First-principles data

formula  symmetry  theory  r2SCAN harmonic volumetric specific heat at 298 K [MJ/(m³·K)]
MgCa3Li8F16  Pmm2  DFT (r2SCAN)  3.31
hexagonal gadolinium hydroxide  -  derived from harmonic phonons (r2SCAN, with PBEsol's Born charges)  2.94
alpha-Fe2O3  R-3c  derived from harmonic phonons (r2SCAN, with PBE+U's Born charges)  3.22
CoMnO4  Cmmm  DFT (r2SCAN)  3.17
monoclinic copper(II) fluoride  P21/c  derived from harmonic phonons (r2SCAN, with PBEsol's Born charges)  3.07
AlB2-type titanium diboride  P6/mmm  DFT (r2SCAN)  2.81